crystal	system	functional	remark	stable charge state at the a-InGa3Zn2O8 VBM [e]	equilibrium charge state at E_F = E_C in a-InGa3Zn2O8 [e]
tungsten on the gallium site near the interface of a-HfO2 on a-InGa3Zn2O8	at a depth of 0.9 Å in amorphous InGa3Zn2O8 from interface 2, 4-fold coordinated by O	TASK	one site in one model; shallow levels aren't counted; includes a wider rearrangement of the stack	3	2